{"compound": "B in the Σ17 (410)[001] symmetrical tilt grain boundary of fcc Cu", "system": "1.26 solute atoms per nm²", "method": "DFT (r2SCAN)", "remark": "this method missed its lab check", "segregation energy from its most stable site in bulk Cu (negative if bound) (most stable site) [eV]": -1.56}